{"compound": "Sn3BiTe4", "space_group": "R-3m", "system": "neutral Sn interstitial, 32-atom cell", "method": "r²SCAN", "maximum host-atom displacement [Å]": 1.691}
{"compound": "TmFe2Si2", "space_group": "I4/mmm", "system": "(100) surface, 3.9 Å film", "method": "LDA+U", "vacuum work function [eV]": 4.32}
{"compound": "Nb2MnPd", "space_group": "P4/mmm", "system": "(110) surface, 4.1 Å film", "method": "HSE", "electronic density of states near the Fermi level (within about 0.2 eV) [states/eV per atom]": 0.870}
{"compound": "Ti4Zr2C5", "space_group": "C2/m", "system": "Na substituting for Zr, 1 in 6", "method": "PET-OMAD-S (machine-learned potential)", "ΔE_sub [eV]": 4.54}